Simulation summary

Calculations on In4Sc7YN12 (I4mm, no. 107) with DFT (r2SCAN) yield an enthalpy of mixing ΔH_mix from the P4/mmm end members Sc2InN3 and Y2InN3 of 15.49 meV/atom.